Computed values

We ran HSE06 on the (10-11) surface of MnPt2Sn4 (space group R-3m) (11.1 Å film) and found that its average DOS within approximately ±0.2 eV of the Fermi level is 0.336 states/eV per atom and its largest single-site spin moment (m$_{max}$) is 4.414 μB.

When the (100) surface of WSi2C3 (space group Imm2) (7.6 Å film) is calculated with r2SCAN, the average DOS within approximately ±0.2 eV of the Fermi level is 0.260 states/eV per atom.

We ran HISS on Au2SnBi (space group P-6m2) and found that its average DOS within approximately ±0.2 eV of the Fermi level is 0.377 states/eV per atom.

When the (10$\bar{1}$0) surface of RuNb$_2$ (space group P$\bar{3}$m1, trigonal) (15.6 Å film) is calculated with PBEsol, the average DOS within approximately ±0.2 eV of the Fermi level is 0.735 states/eV per atom.